Computed values

Compound & Symmetry & Case & Functional & Result \\
\hline
rhombohedral Cu$_{37}$Ga$_{9}$Si$_{6}$ & R3m, no. 160 & wavelength: 633, thickness: 10 & GGA-PBEsol & color coordinate b* 4; metric chroma (C*) 4; solar absorptance α$_{s}$ (flat surface) 30 %; visible light transmission (VLT) at 10 nm film thickness 18 %; width of the spectral range with hyperbolic behavior 0.00 eV; polarization-dependent reflectance difference (633 nm) 2 points \\
monoclinic Ba$_{2}$V$_{3}$O$_{9}$ & P2$_{1}$, no. 4 & - & r²SCAN+U & density 4.54 g/cm3; signed distance to the hull of all other phases (positive above) -1 meV/atom \\
orthorhombic HfMnB$_{4}$ & Cmmm, no. 65 & (010) surface plane & r²SCAN & vacuum work function 4.52 eV \\
tetragonal Ag$_{2}$CdSnTe$_{4}$ & I$\bar{4}$, no. 82 & temperature: 600, bands: hse06, carriers: electrons, doping: 19 & strained cells' stresses (r²SCAN) & P-wave modulus M as provided to AMSET 59 GPa \\